{"formula": "NiAs-type CoSb(112̄0) slab", "case": "9.6 Å film", "xc": "SevenNet-0 (machine-learned potential)", "γ_surf [J/m^2]": 1.19}
{"formula": "trigonal Y₃Ag₃Si₂Ge", "sg": "P31m", "case": "As_Si, 1 in 6", "xc": "r2SCAN", "substitution energy [eV]": -0.95}
{"formula": "tetragonal La₄PSe₂S", "sg": "I4/mmm", "xc": "r2SCAN+D3(BJ)-ATM", "atomic volume [Å³ per atom]": 27.3}
{"formula": "hexagonal RuB(112̄0) slab", "sg": "P6̄m2", "case": "9.9 Å film", "xc": "r2SCAN", "near-Fermi-level density of states (DOS, window half-width ≈ 0.2 eV) [states/eV per atom]": 0.414}
{"formula": "SrCa2MgAu4", "sg": "R-3m", "case": "Ag substituting for Mg, 1 in 4", "xc": "r2SCAN", "near-Fermi-level density of states (DOS, window half-width ≈ 0.4 eV) [states/eV per atom]": 0.482}
{"formula": "monoclinic FePtNi₄", "sg": "P2/m", "xc": "r2SCAN", "near-Fermi-level density of states (DOS, window half-width ≈ 0.4 eV) [states/eV per atom]": 0.803, "spin polarisation in the vicinity of the Fermi level [%]": -65.37, "G_VRH [GPa]": 100.3, "Young's modulus (Voigt–Reuss–Hill average) [GPa]": 260.7, "largest on-site spin moment [Bohr magnetons]": 3.292, "Poisson's ratio νH in the Hill approximation": 0.300}
{"formula": "Ag4Cu", "sg": "P4/nmm", "case": "(100) surface, 5.7 Å film", "xc": "HSE06", "remark": "doubtful: it includes the strain energy of another functional's geometry", "γ_surf [J/m^2]": 0.94}
{"formula": "orthorhombic ordered PbSe₀.₅Te₀.₅(100) slab", "sg": "Pmn2₁", "case": "4.5 Å film", "xc": "HISS", "ionization potential (IP) [eV]": 5.29}
{"formula": "tetragonal PdCr₂Te₄", "sg": "I4₁/amd", "case": "neutral Pd_Te, 28-atom cell, from the pure elements", "xc": "r2SCAN", "defect formation energy [eV]": 2.49}
{"formula": "tetragonal FePt₄(100) slab", "sg": "I4/m", "case": "6.1 Å film", "xc": "PBEsol+SOC", "workfunction [eV]": 5.18}
{"formula": "L10 TaIr", "xc": "rVV10", "near-Fermi-level density of states (DOS, window half-width ≈ 0.4 eV) [states/eV per atom]": 0.748}
{"formula": "monoclinic Pt₃Si(010) slab", "case": "3.9 Å film", "xc": "HSE06", "near-Fermi-level density of states (DOS, window half-width ≈ 0.2 eV) [states/eV per atom]": 0.404}
{"formula": "rhombohedral YInSe₃", "sg": "R3c", "xc": "r2SCAN", "electron band mass [m₀]": 0.33}
{"formula": "6H-BaFeO₃", "case": "Na_Ba (site 2 of 2), 1 in 6", "xc": "HSE06", "remark": "doubtful: the run may have ended in a false, metastable or unconverged electronic or spin state", "near-Fermi-level density of states (DOS, window half-width ≈ 0.4 eV) [states/eV per atom]": 0.057, "spin polarisation in the vicinity of the Fermi level [%]": 97.58}
{"formula": "NbRhCoGa", "sg": "F-43m", "case": "(110) surface, 10.7 Å film", "xc": "PBEsol", "net magnetic moment μ [μ_B/atom]": 0.15}
{"formula": "tetragonal W₂MnB₂", "sg": "P4/mbm", "case": "Re_Mn, 1 in 6", "xc": "HSE06", "remark": "not the ground state", "near-Fermi-level density of states (DOS, window half-width ≈ 0.4 eV) [states/eV per atom]": 0.290, "spin polarisation in the vicinity of the Fermi level [%]": 9.26, "net spin magnetization integrated over the cell [Bohr magnetons]": 14.94, "largest on-site spin moment [Bohr magnetons]": 3.414}
{"formula": "tetragonal Tl₄InBr₅(100) slab", "sg": "I4/m", "case": "5.2 Å film", "xc": "PBEsol", "ionization potential (IP) [eV]": 5.23}
{"formula": "cubic Ga₄As₃Bi", "sg": "P4̄3m", "case": "Sb_Bi, 1 in 4", "xc": "r2SCAN", "substitution energy [eV]": -0.64}
{"formula": "M-GdTaO₄", "case": "Lu_Ta, 1 in 4", "xc": "PBEsol", "substitution energy [eV]": 3.84}
{"formula": "tetragonal Al₄PAs₂Sb", "sg": "I4̄2m", "case": "Ga_Al, 1 in 16", "xc": "DSH", "theoretical widest DOS gap near the Fermi level EF [eV]": 1.935, "theoretical occupied-unoccupied gap [eV]": 1.935}
{"formula": "GaBNP", "case": "isolated sheet", "xc": "WC", "electron affinity [eV]": 4.06}
{"formula": "tetragonal TiMn₂Al", "sg": "P4/mmm", "case": "neutral V_Ti, 32-atom cell", "xc": "PBEsol", "remark": "doubtful", "near-Fermi-level density of states (DOS, window half-width ≈ 0.4 eV) [states/eV per atom]": 0.768, "spin polarisation in the vicinity of the Fermi level [%]": -47.14, "net spin magnetization integrated over the cell [Bohr magnetons]": 25.26, "largest on-site spin moment [Bohr magnetons]": 2.173}
{"formula": "HgTlCl", "case": "(100)-oriented film, about 9 Å thick (on the ordered crystal's own axes), with Br for the outermost Cl", "xc": "PBEsol", "ionization potential (IP) [eV]": 5.18}
{"formula": "tetragonal In₄BiTe₃", "sg": "I4/mmm", "case": "neutral V_Te (site 2 of 2), 32-atom cell", "xc": "r2SCAN", "average outward movement of the atoms coordinating the defect site [Å]": 0.049, "maximum atomic displacement in the host lattice [Å]": 0.064}
{"formula": "hexagonal GeI₂", "sg": "P6₃mc", "case": "isolated sheet, 1 layer", "xc": "rVV10", "cleavage energy Ecl [J/m^2]": 0.28}
{"formula": "2H-SnS2", "sg": "P-3m1", "case": "Cu substituting for Sn, 1 in 9", "xc": "LDA+U", "net spin magnetization integrated over the cell [Bohr magnetons]": 0.924, "largest on-site spin moment [Bohr magnetons]": 0.204}
{"formula": "Ga3Al4P7", "sg": "R3", "case": "neutral Al interstitial, 28-atom cell, from the pure elements", "xc": "LDA", "remark": "doubtful: it includes the strain energy of another functional's geometry", "defect formation energy [eV]": 3.48}
{"formula": "chalcopyrite ZnSnP2", "sg": "I-42d", "case": "Ni substituting for Sn, 1 in 10", "xc": "PBEsol", "remark": "doubtful", "net spin magnetization integrated over the cell [Bohr magnetons]": 0.201, "largest on-site spin moment [Bohr magnetons]": 0.071}
{"formula": "La₂Pd₆Al", "case": "(101̄0)-oriented film, about 10 Å thick (on the ordered crystal's own axes), with Lu for the outermost La", "xc": "HSE06", "theoretical bandgap energy [eV]": 0.00}
{"formula": "trigonal La₃Al₄Si₆", "sg": "P3̄m1", "case": "neutral V_Al (site 1 of 2), 52-atom cell, from the pure elements", "xc": "HSE06", "remark": "doubtful: it includes the strain energy of another functional's geometry", "defect formation energy [eV]": 1.33}
{"formula": "tetragonal In₂AsBi", "sg": "P4̄m2", "case": "neutral In_As, 32-atom cell, from the pure elements", "xc": "r2SCAN", "defect formation energy [eV]": 1.33}
{"formula": "monoclinic Li₄Ba₃Bi₄", "sg": "C2/m", "case": "neutral Baᵢ, 33-atom cell", "xc": "EV93", "near-Fermi-level density of states (DOS, window half-width ≈ 0.4 eV) [states/eV per atom]": 0.108}